Relaxed structures from a DFT study of these cases:
- N on Si's site with added H near the interface of pseudomorphic Si0.5Ge0.5 on Si(001)
- N on Si's site near the interface of pseudomorphic Si0.5Ge0.5 on Si(001)

They can include metastable forms and reference structures, such as a clean host or a free molecule. Learned potentials proposed many of the starting structures, and made any amorphous part.

A periodic cell (Ge60HNSi179, charge +1, net moment 1 μB), relaxed in r2SCAN:
241
Lattice="12.174 0 0 0 12.174 0 0 0 33.1968" pbc="T T T"
Ge 7.905 0.608 0.692
Si 11.585 1.832 0.676
Si 3.039 3.035 0.731
Si 6.664 4.28 0.675
Ge 10.339 5.485 0.671
Ge 1.829 6.683 0.719
Si 5.459 7.978 0.693
Ge 9.114 9.176 0.706
Ge 0.627 10.327 0.701
Si 4.263 11.585 0.726
Ge 0.02 0.035 2.114
Si 3.647 1.218 2.115
Ge 7.243 2.465 2.111
Ge 10.992 3.641 2.104
Si 2.41 4.829 2.116
Ge 6.067 6.121 2.06
Ge 9.78 7.329 2.135
Si 1.223 8.51 2.127
Si 4.886 9.774 2.101
Si 8.475 10.974 2.131
Si 1.861 0.615 3.517
Si 5.443 1.793 3.519
Ge 9.125 3.044 3.521
Si 0.626 4.261 3.524
Ge 4.229 5.477 3.506
Ge 7.899 6.73 3.53
Si 11.635 7.883 3.52
Ge 3.055 9.149 3.512
Si 6.681 10.364 3.514
Ge 10.318 11.56 3.507
Ge 1.222 2.429 4.947
Si 0.023 6.067 4.896
Si 3.645 7.306 4.909
Si 7.283 8.563 4.905
Ge 10.988 9.704 4.91
Si 2.462 11.002 4.91
Si 6.078 12.172 4.906
Ge 9.723 1.215 4.995
Ge 4.863 3.618 4.95
Ge 8.496 4.873 4.971
Si 7.854 0.606 6.33
Ge 1.848 6.649 6.319
Ge 5.477 7.893 6.295
Ge 9.126 9.08 6.326
Ge 0.645 10.404 6.339
Si 4.266 11.585 6.28
Si 11.579 1.805 6.376
Si 3.04 3.044 6.367
Si 6.691 4.208 6.359
Ge 10.398 5.467 6.352
Si 7.272 2.402 7.729
Si 10.996 3.615 7.735
Ge 1.203 8.509 7.748
Ge 4.851 9.767 7.709
Ge 8.552 10.978 7.731
Si 0.01 0.026 7.789
Ge 3.659 1.202 7.751
Si 2.468 4.837 7.756
Ge 6.086 6.04 7.761
Si 9.724 7.269 7.767
Si 5.493 1.837 9.148
Ge 9.145 2.988 9.09
Si 7.931 6.669 9.13
Si 10.39 11.527 9.146
Si 1.825 0.596 9.165
Ge 0.639 4.215 9.165
Si 4.255 5.418 9.157
Ge 11.534 7.875 9.195
Ge 3.039 9.129 9.185
Ge 6.707 10.343 9.152
Si 4.843 3.61 10.543
Ge 8.527 4.844 10.527
Si 2.407 10.976 10.548
Ge 6.115 0.036 10.583
Ge 9.757 1.156 10.574
Si 1.272 2.391 10.583
Si 0.044 6.045 10.582
Ge 3.667 7.24 10.588
Ge 7.32 8.474 10.573
Si 10.925 9.733 10.565
Si 7.949 0.579 12.014
Ge 11.633 1.76 11.999
Si 3.065 3.01 11.964
Ge 6.683 4.178 11.953
Ge 10.387 5.43 11.963
Si 1.837 6.608 11.979
Si 5.501 7.851 11.972
Si 9.139 9.146 11.963
Ge 0.596 10.337 11.953
Ge 4.228 11.567 11.956
Si 3.656 1.219 13.364
Si 7.343 2.381 13.385
Si 2.446 4.809 13.369
Ge 6.068 6.034 13.402
Ge 9.715 7.297 13.359
Ge 1.236 8.46 13.356
Ge 4.9 9.695 13.35
Si 8.575 10.942 13.369
Si 0.019 12.113 13.438
Ge 10.959 3.591 13.451
Ge 1.885 0.551 14.802
Ge 5.492 1.788 14.772
Si 9.097 2.969 14.825
Si 0.657 4.222 14.77
Si 4.231 5.409 14.791
Si 7.932 6.595 14.761
Ge 11.559 7.901 14.804
Ge 3.083 9.05 14.812
Ge 6.753 10.332 14.778
Si 10.368 11.513 14.781
Ge 9.684 1.109 16.25
Ge 1.222 2.415 16.211
Si 4.867 3.621 16.172
Si 8.528 4.809 16.165
Ge 0.042 6.03 16.194
Si 3.678 7.213 16.191
Ge 7.353 8.42 16.156
Si 10.98 9.744 16.194
Si 6.089 12.141 16.194
Ge 2.529 10.895 16.301
Si 6.704 4.188 17.522
Si 10.353 5.399 17.54
Si 5.507 7.821 17.536
Si 9.184 9.061 17.542
Si 11.547 1.776 17.59
Si 3.087 3.006 17.578
Si 1.878 6.673 17.584
Si 0.606 10.322 17.593
Si 7.823 0.439 17.681
Si 4.427 11.488 17.697
Si 7.272 2.376 18.929
Si 10.946 3.607 18.931
Si 2.462 4.84 18.935
Si 6.124 6.012 18.893
Si 9.821 7.249 18.886
Si 1.337 8.536 18.934
Si 12.071 12.115 18.95
Si 3.651 1.176 18.953
Si 5.26 9.635 19.018
Si 8.268 10.638 19.018
N 6.908 9.708 19.812
Si 7.962 6.656 20.22
Si 1.771 0.588 20.28
Si 5.424 1.92 20.319
Si 9.105 3.017 20.276
Si 0.609 4.25 20.274
Si 4.275 5.514 20.281
Si 11.638 7.912 20.266
Si 3.224 9.19 20.282
Si 10.174 11.482 20.288
H 6.386 11.275 20.982
Si 7.269 8.644 21.26
Si 9.696 1.198 21.642
Si 1.204 2.433 21.639
Si 8.523 4.862 21.629
Si 0.01 6.085 21.633
Si 3.649 7.334 21.634
Si 10.968 9.732 21.626
Si 2.461 10.977 21.639
Si 4.843 3.728 21.67
Si 6.003 0.246 21.822
Si 5.524 8.046 22.849
Si 9.033 9.2 22.844
Si 11.539 1.835 22.983
Si 3.017 3.081 23.008
Si 6.693 4.319 23.003
Si 10.338 5.502 22.98
Si 1.822 6.722 22.992
Si 0.616 10.367 22.979
Si 7.904 0.714 23.078
Si 4.199 11.656 23.072
Si 12.164 0.02 24.347
Si 10.943 3.679 24.347
Si 6.105 6.206 24.279
Si 9.667 7.369 24.266
Si 1.203 8.549 24.344
Si 4.868 9.785 24.321
Si 8.496 10.985 24.322
Si 3.604 1.29 24.414
Si 7.3 2.53 24.413
Si 2.421 4.91 24.359
Si 1.785 0.656 25.742
Si 5.465 1.879 25.735
Si 9.137 3.101 25.746
Si 0.591 4.298 25.712
Si 4.276 5.551 25.665
Si 7.905 6.745 25.694
Si 11.511 7.961 25.66
Si 3.042 9.16 25.688
Si 6.684 10.381 25.7
Si 10.328 11.583 25.693
Si 12.133 6.137 27.045
Si 6.077 0.033 27.067
Si 9.729 1.241 27.068
Si 1.19 2.484 27.091
Si 4.867 3.724 27.06
Si 8.515 4.927 27.081
Si 3.64 7.341 27.057
Si 7.292 8.558 27.066
Si 10.938 9.768 27.064
Si 2.429 10.986 27.059
Si 7.902 0.636 28.431
Si 11.548 1.855 28.443
Si 3.039 3.095 28.422
Si 6.691 4.298 28.437
Si 10.338 5.522 28.442
Si 1.803 6.735 28.408
Si 5.466 7.938 28.422
Si 9.116 9.162 28.434
Si 0.603 10.374 28.417
Si 4.251 11.595 28.425
Si 0.004 0.026 29.789
Si 3.645 1.256 29.779
Si 7.29 2.46 29.795
Si 10.941 3.683 29.798
Si 2.418 4.913 29.784
Si 6.07 6.116 29.795
Si 9.721 7.339 29.803
Si 1.208 8.556 29.785
Si 4.859 9.763 29.78
Si 8.511 10.989 29.797
Si 11.558 7.943 31.145
Si 3.042 9.153 31.149
Si 6.678 10.371 31.148
Si 10.351 11.593 31.145
Si 1.834 0.631 31.157
Si 5.46 1.851 31.158
Si 9.119 3.062 31.156
Si 0.609 4.277 31.15
Si 4.246 5.506 31.161
Si 7.891 6.721 31.16
Si 6.048 0.012 32.511
Si 9.76 1.242 32.516
Si 1.229 2.455 32.526
Si 4.835 3.67 32.531
Si 8.475 4.877 32.507
Si 12.172 6.111 32.486
Si 3.66 7.339 32.52
Si 7.27 8.546 32.515
Si 10.951 9.768 32.5
Si 2.468 10.98 32.521

A periodic cell (Ge60HNSi179, charge +1, net moment 1 μB), relaxed in r2SCAN:
241
Lattice="12.174 0 0 0 12.174 0 0 0 33.1968" pbc="T T T"
Ge 7.892 0.592 0.695
Si 11.573 1.814 0.679
Si 3.028 3.02 0.734
Si 6.656 4.262 0.674
Ge 10.329 5.466 0.67
Ge 1.818 6.667 0.718
Si 5.45 7.96 0.691
Ge 9.1 9.157 0.705
Ge 0.609 10.305 0.7
Si 4.251 11.568 0.728
Ge 0.016 0.02 2.115
Si 3.645 1.208 2.116
Ge 7.241 2.454 2.114
Ge 10.99 3.629 2.106
Si 2.407 4.818 2.117
Ge 6.068 6.109 2.059
Ge 9.78 7.317 2.135
Si 1.22 8.498 2.128
Si 4.886 9.762 2.1
Si 8.473 10.962 2.131
Si 1.858 0.614 3.516
Si 5.441 1.792 3.521
Ge 9.123 3.041 3.522
Si 0.623 4.259 3.525
Ge 4.228 5.475 3.504
Ge 7.898 6.727 3.529
Si 11.632 7.881 3.522
Ge 3.053 9.149 3.511
Si 6.679 10.362 3.514
Ge 10.314 11.558 3.51
Si 6.087 0.003 4.908
Ge 1.228 2.432 4.95
Si 0.028 6.071 4.898
Si 3.652 7.31 4.907
Si 7.292 8.566 4.904
Ge 10.998 9.709 4.914
Si 2.472 11.009 4.91
Ge 9.73 1.218 5
Ge 4.869 3.623 4.951
Ge 8.504 4.875 4.973
Si 7.86 0.62 6.335
Ge 1.855 6.665 6.316
Ge 5.484 7.905 6.292
Ge 9.132 9.093 6.327
Ge 0.655 10.426 6.338
Si 4.276 11.601 6.282
Si 11.586 1.82 6.381
Si 3.046 3.059 6.368
Si 6.698 4.219 6.358
Ge 10.404 5.48 6.354
Si 7.284 2.421 7.735
Si 11.009 3.634 7.741
Ge 1.225 8.535 7.742
Ge 4.873 9.786 7.706
Ge 8.57 10.996 7.735
Si 0.029 0.049 7.797
Ge 3.678 1.225 7.753
Si 2.481 4.859 7.757
Ge 6.102 6.058 7.758
Si 9.739 7.287 7.769
Ge 9.155 3.018 9.096
Si 7.942 6.696 9.129
Si 1.848 0.634 9.171
Si 5.505 1.869 9.158
Ge 0.652 4.249 9.168
Si 4.273 5.445 9.154
Ge 11.555 7.915 9.183
Ge 3.063 9.159 9.18
Ge 6.723 10.372 9.155
Si 10.406 11.555 9.151
Ge 8.539 4.879 10.535
Si 2.442 11.01 10.542
Ge 6.138 0.069 10.587
Ge 9.779 1.189 10.576
Si 1.306 2.437 10.591
Si 4.862 3.65 10.555
Si 0.07 6.098 10.571
Ge 3.703 7.273 10.581
Ge 7.346 8.505 10.575
Si 10.951 9.764 10.569
Ge 10.404 5.514 11.943
Ge 0.634 10.372 11.941
Si 7.968 0.625 12.018
Ge 11.66 1.81 11.989
Si 3.09 3.069 11.993
Ge 6.694 4.229 11.974
Si 1.874 6.645 11.966
Si 5.528 7.893 11.976
Si 9.159 9.188 11.967
Ge 4.251 11.61 11.964
Ge 1.288 8.492 13.338
Si 3.689 1.265 13.376
Si 7.364 2.429 13.394
Ge 11.008 3.683 13.397
Si 2.488 4.888 13.403
Ge 6.092 6.095 13.431
Ge 9.723 7.351 13.384
Ge 4.933 9.738 13.355
Si 8.599 10.988 13.367
Si 0.066 12.156 13.41
Si 10.417 11.569 14.739
Ge 1.912 0.594 14.804
Ge 5.516 1.831 14.802
Si 9.151 3.101 14.752
Si 0.678 4.288 14.767
Si 7.932 6.682 14.817
Ge 11.614 7.938 14.772
Ge 3.121 9.084 14.815
Ge 6.777 10.388 14.787
Si 4.267 5.506 14.853
Ge 9.808 1.266 16.101
Si 11.051 9.788 16.132
Si 6.137 0.006 16.229
Ge 1.266 2.479 16.194
Si 4.897 3.683 16.188
Si 8.542 4.869 16.178
Ge 0.043 6.079 16.206
Ge 7.353 8.519 16.232
Si 3.731 7.324 16.29
Ge 2.574 10.927 16.289
Si 7.99 0.665 17.487
Si 9.275 9.146 17.491
Si 11.599 1.856 17.567
Si 3.112 3.061 17.578
Si 6.717 4.26 17.552
Si 10.337 5.481 17.573
Si 1.881 6.705 17.599
Si 0.646 10.359 17.57
Si 5.535 7.995 17.723
Si 4.435 11.524 17.727
Si 8.767 11.041 18.736
Si 0.073 0.034 18.907
Si 3.695 1.223 18.929
Si 7.319 2.415 18.909
Si 10.946 3.661 18.93
Si 2.453 4.86 18.945
Si 6.092 6.067 18.932
Si 9.736 7.336 18.916
Si 1.212 8.522 18.931
Si 5.007 9.773 19.309
H 7.625 10.632 19.567
Si 10.431 11.626 20.249
Si 1.871 0.606 20.286
Si 5.544 1.647 20.283
Si 9.101 3.099 20.282
Si 0.604 4.257 20.284
Si 4.285 5.408 20.306
Si 7.839 6.865 20.271
Si 11.553 7.918 20.289
Si 3.008 9.095 20.334
N 6.076 10.13 20.752
Si 5.998 11.782 21.547
Si 9.691 1.227 21.615
Si 1.193 2.417 21.636
Si 4.888 3.528 21.636
Si 8.459 4.966 21.619
Si 12.138 6.079 21.642
Si 6.997 8.763 21.55
Si 10.893 9.759 21.614
Si 3.606 7.236 21.667
Si 2.369 10.927 21.668
Si 7.835 0.472 22.884
Si 8.976 9.192 22.884
Si 11.52 1.818 22.988
Si 3.024 3.015 22.994
Si 6.673 4.239 22.984
Si 10.298 5.485 22.985
Si 1.775 6.666 23.016
Si 5.402 7.884 23.029
Si 0.53 10.338 23.008
Si 4.192 11.519 23.026
Si 7.255 2.35 24.268
Si 10.908 3.647 24.34
Si 9.635 7.34 24.273
Si 3.614 1.197 24.361
Si 2.399 4.839 24.358
Si 6.046 6.051 24.357
Si 1.162 8.51 24.356
Si 4.798 9.704 24.391
Si 8.486 10.945 24.361
Si 12.122 12.171 24.362
Si 1.783 0.596 25.716
Si 5.452 1.806 25.695
Si 9.076 2.988 25.666
Si 0.562 4.245 25.709
Si 4.218 5.46 25.718
Si 7.873 6.682 25.697
Si 11.477 7.918 25.673
Si 2.976 9.111 25.739
Si 6.651 10.327 25.713
Si 10.306 11.555 25.724
Si 8.48 4.832 27.035
Si 12.112 6.088 27.044
Si 9.7 1.206 27.077
Si 1.178 2.426 27.074
Si 4.843 3.631 27.065
Si 3.603 7.283 27.08
Si 7.264 8.502 27.07
Si 10.913 9.727 27.076
Si 2.389 10.95 27.083
Si 6.051 12.159 27.068
Si 7.873 0.596 28.434
Si 11.533 1.815 28.435
Si 3.014 3.032 28.427
Si 6.667 4.245 28.425
Si 10.304 5.451 28.412
Si 1.769 6.687 28.425
Si 5.438 7.894 28.428
Si 9.088 9.117 28.436
Si 0.568 10.339 28.437
Si 4.225 11.557 28.431
Si 3.622 1.21 29.794
Si 7.271 2.422 29.798
Si 10.931 3.642 29.794
Si 2.404 4.864 29.784
Si 6.053 6.07 29.788
Si 9.698 7.281 29.782
Si 1.186 8.519 29.794
Si 4.839 9.726 29.783
Si 8.489 10.95 29.798
Si 12.151 12.168 29.799
Si 11.53 7.902 31.138
Si 10.326 11.563 31.15
Si 1.81 0.597 31.167
Si 5.441 1.823 31.163
Si 9.106 3.029 31.153
Si 0.594 4.244 31.152
Si 4.231 5.472 31.158
Si 7.874 6.685 31.153
Si 3.022 9.124 31.153
Si 6.658 10.341 31.15
Si 9.746 1.217 32.519
Si 1.217 2.429 32.532
Si 4.824 3.646 32.534
Si 8.467 4.849 32.504
Si 12.163 6.084 32.486
Si 3.651 7.312 32.519
Si 7.26 8.516 32.511
Si 10.934 9.736 32.495
Si 2.453 10.952 32.527
Si 6.037 12.161 32.514

A periodic cell (Ge60HNSi179), relaxed in r2SCAN:
241
Lattice="12.174 0 0 0 12.174 0 0 0 33.1968" pbc="T T T"
Ge 7.912 0.586 0.699
Si 11.592 1.81 0.682
Si 3.048 3.013 0.738
Si 6.682 4.255 0.678
Ge 10.349 5.463 0.671
Ge 1.835 6.662 0.72
Si 5.467 7.954 0.693
Ge 9.118 9.153 0.705
Ge 0.626 10.299 0.705
Si 4.268 11.562 0.734
Ge 0.025 0.014 2.117
Si 3.654 1.201 2.121
Ge 7.254 2.446 2.117
Ge 10.997 3.623 2.106
Si 2.415 4.811 2.118
Ge 6.077 6.101 2.058
Ge 9.787 7.311 2.134
Si 1.228 8.49 2.13
Si 4.893 9.755 2.104
Si 8.482 10.954 2.133
Si 1.86 0.616 3.522
Si 5.444 1.795 3.526
Ge 9.125 3.047 3.53
Si 0.624 4.261 3.527
Ge 4.228 5.478 3.506
Ge 7.897 6.733 3.532
Si 11.633 7.883 3.525
Ge 3.054 9.151 3.515
Si 6.68 10.366 3.518
Ge 10.316 11.56 3.515
Si 6.078 0.004 4.91
Ge 1.22 2.433 4.949
Si 0.019 6.071 4.895
Si 3.643 7.31 4.907
Si 7.283 8.569 4.903
Ge 10.992 9.709 4.913
Si 2.463 11.009 4.912
Ge 9.722 1.219 4.998
Ge 4.858 3.625 4.95
Ge 8.491 4.88 4.972
Si 7.845 0.632 6.336
Ge 1.837 6.674 6.318
Ge 5.467 7.919 6.296
Ge 9.117 9.107 6.328
Ge 0.64 10.435 6.343
Si 4.26 11.61 6.287
Si 11.57 1.832 6.382
Si 3.03 3.07 6.372
Si 6.676 4.237 6.363
Ge 10.386 5.494 6.354
Si 7.255 2.434 7.726
Si 10.982 3.646 7.732
Ge 1.197 8.541 7.743
Ge 4.845 9.794 7.708
Ge 8.546 11.006 7.73
Si 0.004 0.06 7.793
Ge 3.65 1.232 7.754
Si 2.453 4.867 7.755
Ge 6.07 6.072 7.762
Si 9.714 7.3 7.763
Ge 9.119 3.044 9.086
Si 7.91 6.723 9.125
Si 10.375 11.574 9.148
Si 1.812 0.651 9.176
Si 5.473 1.891 9.154
Ge 0.616 4.266 9.166
Si 4.228 5.475 9.163
Ge 11.518 7.929 9.188
Ge 3.024 9.178 9.187
Ge 6.691 10.395 9.154
Si 4.822 3.673 10.542
Ge 8.506 4.906 10.519
Si 2.392 11.025 10.547
Ge 6.1 0.09 10.581
Ge 9.73 1.212 10.555
Si 1.255 2.453 10.589
Si 0.026 6.107 10.572
Ge 3.639 7.296 10.6
Ge 7.302 8.527 10.569
Si 10.91 9.781 10.562
Ge 10.359 5.529 11.948
Si 7.927 0.654 12.011
Ge 11.59 1.837 11.982
Si 3.039 3.107 11.975
Ge 6.655 4.266 11.951
Si 1.795 6.683 11.997
Si 5.477 7.923 11.973
Si 9.113 9.219 11.961
Ge 0.576 10.395 11.953
Ge 4.203 11.641 11.956
Si 3.627 1.304 13.347
Ge 4.87 9.766 13.346
Si 12.14 0.007 13.401
Si 7.325 2.471 13.365
Ge 10.949 3.695 13.41
Si 2.435 4.912 13.402
Ge 6.048 6.12 13.414
Ge 9.684 7.382 13.366
Ge 1.182 8.526 13.387
Si 8.546 11.015 13.363
Ge 1.812 0.66 14.743
Ge 5.461 1.903 14.745
Si 9.088 3.107 14.775
Si 0.619 4.322 14.769
Si 4.221 5.546 14.84
Si 7.901 6.706 14.781
Ge 3.053 9.118 14.811
Ge 6.715 10.426 14.773
Si 10.336 11.583 14.779
Ge 11.485 8.008 14.859
Si 6.047 0.08 16.154
Ge 9.705 1.257 16.152
Ge 1.19 2.503 16.19
Si 4.854 3.727 16.174
Si 8.516 4.915 16.159
Ge 0.011 6.119 16.207
Ge 7.31 8.531 16.184
Ge 2.405 10.989 16.2
Si 3.7 7.362 16.282
Si 10.856 9.84 16.282
Si 7.84 0.677 17.529
Si 6.682 4.349 17.521
Si 4.257 11.652 17.54
Si 11.526 1.853 17.576
Si 3.049 3.113 17.551
Si 10.317 5.505 17.564
Si 1.859 6.751 17.592
Si 0.559 10.382 17.587
Si 5.525 8.058 17.683
Si 9.016 9.223 17.691
Si 3.592 1.273 18.895
Si 7.264 2.51 18.878
Si 10.928 3.677 18.929
Si 2.444 4.911 18.933
Si 6.115 6.146 18.94
Si 9.759 7.344 18.939
Si 1.308 8.591 18.938
Si 12.047 12.17 18.938
Si 5.114 10.051 19.015
Si 8.127 11.055 19.015
N 6.481 10.972 19.817
Si 5.442 1.869 20.229
Si 1.761 0.603 20.26
Si 9.115 3.003 20.271
Si 0.607 4.267 20.272
Si 4.285 5.498 20.282
Si 7.979 6.609 20.307
Si 11.627 7.927 20.281
Si 3.206 9.22 20.282
Si 10.16 11.513 20.282
H 7.019 9.421 20.983
Si 6.124 12.045 21.26
Si 9.736 1.19 21.638
Si 1.21 2.432 21.627
Si 4.871 3.66 21.638
Si 0.016 6.084 21.642
Si 3.69 7.326 21.636
Si 10.928 9.719 21.633
Si 2.42 10.964 21.63
Si 8.55 4.795 21.659
Si 7.396 8.273 21.821
Si 4.359 11.496 22.844
Si 7.866 0.472 22.854
Si 11.57 1.8 22.989
Si 3.052 3.017 22.98
Si 6.706 4.206 23.002
Si 10.374 5.439 23.006
Si 1.854 6.687 22.984
Si 0.596 10.33 22.978
Si 5.489 7.808 23.07
Si 9.198 9.039 23.074
Si 3.723 1.152 24.265
Si 7.288 2.317 24.279
Si 2.449 4.843 24.346
Si 1.222 8.502 24.345
Si 4.896 9.709 24.318
Si 8.524 10.909 24.326
Si 0.009 12.148 24.346
Si 10.971 3.612 24.359
Si 6.094 5.995 24.411
Si 9.789 7.229 24.416
Si 1.878 0.565 25.656
Si 5.489 1.775 25.691
Si 9.118 2.967 25.667
Si 0.626 4.231 25.712
Si 4.258 5.417 25.743
Si 7.929 6.641 25.739
Si 11.606 7.87 25.746
Si 3.062 9.113 25.686
Si 6.706 10.31 25.701
Si 10.348 11.537 25.696
Si 1.258 2.391 27.042
Si 9.748 1.18 27.068
Si 4.879 3.589 27.079
Si 8.526 4.793 27.064
Si 0.028 6.045 27.096
Si 3.66 7.279 27.059
Si 7.312 8.486 27.072
Si 10.961 9.713 27.069
Si 2.452 10.931 27.055
Si 6.097 12.134 27.064
Si 7.918 0.577 28.429
Si 11.594 1.794 28.409
Si 3.056 3.002 28.439
Si 6.703 4.212 28.438
Si 10.355 5.428 28.426
Si 1.849 6.673 28.445
Si 5.482 7.879 28.427
Si 9.134 9.104 28.434
Si 0.622 10.332 28.418
Si 4.269 11.536 28.428
Si 3.66 1.182 29.801
Si 7.309 2.393 29.806
Si 10.981 3.613 29.789
Si 2.459 4.843 29.797
Si 6.089 6.05 29.788
Si 9.736 7.265 29.783
Si 1.226 8.51 29.789
Si 4.875 9.707 29.784
Si 8.526 10.933 29.797
Si 0.022 12.153 29.789
Si 11.565 7.895 31.135
Si 10.363 11.554 31.143
Si 1.841 0.583 31.172
Si 5.473 1.803 31.17
Si 9.146 3.011 31.15
Si 0.632 4.233 31.152
Si 4.273 5.455 31.172
Si 7.905 6.672 31.152
Si 3.053 9.115 31.156
Si 6.69 10.328 31.151
Si 9.774 1.201 32.52
Si 1.244 2.417 32.534
Si 4.856 3.627 32.542
Si 8.497 4.834 32.5
Si 0.013 6.073 32.483
Si 3.674 7.3 32.52
Si 7.284 8.503 32.511
Si 10.959 9.726 32.493
Si 2.475 10.939 32.533
Si 6.062 12.143 32.52
